Computed values

At the HSE06+SOC level, free carriers (electrons) in SrTe2F10 [C2/c, No. 15] shows a (PF/τ)_max (300 K) of 7.6 ×10¹⁰ W/(m K² s), a (PF/τ)_max (600 K) of 11 ×10¹⁰ W/(m K² s) and a (PF/τ)_max (900 K) of 13 ×10¹⁰ W/(m K² s). According to r2SCAN+rVV10 and r2SCAN, AgCd2GaSe2S2 [Cm, No. 8] has a band center of the strongest IR absorption of 194 1/cm, an integrated IR intensity (strongest peak) of 394 km/mol, a total infrared intensity of 1772 km/mol and a highest polar LO phonon frequency of 369 1/cm. According to r2SCAN+SOC, free carriers (electrons) in 3R-molybdenum disulfide [R3m, No. 160] (remark: The undoped crystal's own electrons and holes change the coefficient by 10 μV/K or more up to 10¹⁸ per cm³ at 900 K, and the second set's often at heavier doping and lower temperature too. Those values hang on the gap, and on giving electrons and holes the same relaxation time. r2SCAN usually makes a gap too narrow. HSE06 gives these bands a gap of 1.41 eV) has a Seebeck coefficient at 900 K and a carrier concentration of 1e+18 cm⁻³ of -571 μV/K, a Seebeck coefficient at 900 K and a carrier concentration of 1e+19 cm⁻³ of -577 μV/K, a Seebeck coefficient at 900 K and a carrier concentration of 1e+20 cm⁻³ of -383 μV/K and a Seebeck coefficient at 900 K and a carrier concentration of 1e+21 cm⁻³ of -192 μV/K. According to r²SCAN, Sr2As6O11 [P1, No. 1] has a NLO coefficient d_powder of 1.92 pm/V, a maximum second-order NLO coefficient d for co-polarized fundamental and SH waves of 4.05 pm/V and a Miller's delta of 0.100 pm/V. At the r²SCAN level, lutetium scandate [P63cm, No. 185] shows a Lu-projected ⟨ωph⟩ of 130 1/cm, a Sc-projected ⟨ωph⟩ of 310 1/cm and an O-projected ⟨ωph⟩ of 424 1/cm. At the r2SCAN+U level, the strontium lead nickel oxide Sr3PbNiO6 [R-3c, No. 167] shows an E_above_hull of 0.0 meV/atom, a density ρ of 6.70 g/cm^3 and a SOC-corrected formation energy of -2.264 eV atom⁻¹. At the r²SCAN level, magnesium orthogermanate [Imma, No. 74] (at a temperature of 300 K) shows a median mean free path Λ of thermal energy carriers of 96 nm, a v_median of heat-carrying phonons of 4.7 km s⁻¹ and a κ-weighted median phonon relaxation time of 18 ps. At the r2SCAN and HSE06 level, the barium niobium fluoride Ba3NbF10 [Cmcm, No. 63] shows a highest polar LO phonon frequency of 553 1/cm. At the r²SCAN level, InAsO4 [I41/amd] shows a phonon free energy at 50 K of 72 meV/atom, a phonon free energy at 100 K of 71 meV/atom, a phonon free energy at 200 K of 61 meV/atom, a phonon free energy at 298 K of 44 meV/atom, a phonon free energy at 600 K of -43 meV/atom and a phonon free energy at 1000 K of -212 meV/atom. At the r²SCAN level, CdSnGeAsP [P1] (at 600 K) shows a size of cubic forces relative to harmonic forces in per cent for classical thermal motion of 26, a four-phonon share of heat-carrying phonon scattering in per cent of 24 and a coherences' conductivity κC as a percentage of total lattice thermal conductivity of 7. According to r2SCAN+SOC, mobile holes (h⁺) in strontium peroxide [C2/c, No. 15] has a Seebeck coefficient at 900 K and a carrier concentration of 1e+18 cm⁻³ of 901 μV/K, a Seebeck coefficient at 900 K and a carrier concentration of 1e+19 cm⁻³ of 703 μV/K, a Seebeck coefficient at 900 K and a carrier concentration of 1e+20 cm⁻³ of 504 μV/K and a Seebeck coefficient at 900 K and a carrier concentration of 1e+21 cm⁻³ of 306 μV/K. At the HSE06+SOC level, mobile holes (h⁺) in BaTl2 intermetallic [P63/mmc, No. 194] shows a (PF/τ)_max (300 K) of 2.2 ×10¹⁰ W/(m K² s), a (PF/τ)_max (600 K) of 4.3 ×10¹⁰ W/(m K² s) and a (PF/τ)_max (900 K) of 4.1 ×10¹⁰ W/(m K² s).